{"formula": "triclinic Y4Hf3O12", "sg": "P-1", "case": "(01-1) surface plane, outermost layer O, subsurface O, O, O and O, from the bulk band edges", "xc": "r²SCAN", "ionisation energy [eV]": 6.52}